compound & symmetry & functional & result \\
\hline
Ta-Nb-W-Co compound Ta$_{2}$NbWCo$_{2}$ & Fmm2 & r2SCAN meta-GGA & D$_{calc}$ 13.99 g/cc; energy relative to competing phases 68 meV/atom; cohesive energy E$_{c}$ 6.71 eV per atom; density of states at the Fermi energy 0.79 per eV per atom \\
LiTiON & Imma & r2SCAN meta-GGA & D$_{calc}$ 3.84 g/cc; cohesive energy E$_{c}$ 5.67 eV per atom \\
mercury osmium oxide HgOs$_{3}$O$_{9}$ & P6/mmm & r2SCAN meta-GGA & cell volume per atom 13.1 A^3/atom \\
YU2S2 & P-3m1 & r2SCAN meta-GGA & D$_{calc}$ 10.08 g/cc; energy relative to competing phases 257 meV/atom; cohesive energy E$_{c}$ 5.54 eV per atom; density of states at the Fermi energy 0.88 per eV per atom \\